With SevenNet-0+D3(BJ) (machine-learned potential), we obtain for BaFBr (F-43m) (at 4 GPa) a lowest optical phonon at the zone centre (negative if imaginary) of 102.0 cm⁻¹.